Simulation summary

* In2Te3 (Cm), Sb on the Te site (3-fold site), 1 in 21: SevenNet-l3i5+D3(BJ) (machine-learned potential) energy of substitution 0.51 eV
* CuAu5 (P-62m), Li on the Au site (next to 9 Au and 3 Cu), 1 in 30: MACE-MPA-0 (machine-learned potential) energy of substitution -1.17 eV
* tetragonal HfSrO3, Ti on the Sr site, 1 in 8: HSE calculated largest E_g near the Fermi energy 2.656 eV, calculated E_gap (HOMO-LUMO) 2.598 eV, total spin moment per cell 2 μB, maximum site-projected spin moment 1.670 μB [expt.: undoped HfSrO3 (cubic perovskite, Pm-3m): band gap = 6.1 eV]
* Mo2Ta2CN (P-3m1): HSE N(E) within ~0.2 eV of E_F 0.447 states/eV per atom
* WHfS4(001) surface (P21), 11.7 Å film: WC (remark: doubtful: it includes the strain energy of another functional's geometry) surface formation energy 0.77 J/m²
* AlWTa2C2 (P3m1): GGA-PBEsol N(E) within ~0.4 eV of E_F 0.403 states/eV per atom
* AgPdV2S4 (P-3m1): r²SCAN cell parameter a 3.169 angstrom, c-axis lattice parameter 15.18 angstrom, mass density 5.590 g/cm^3, nearest-neighbor distance averaged over all atoms 2.324 angstrom, shortest interatomic distance 2.286 angstrom
* AgPtRh (P4/nmm): vdW-DF3-opt1 N(E) within ~0.4 eV of E_F 0.971 states/eV per atom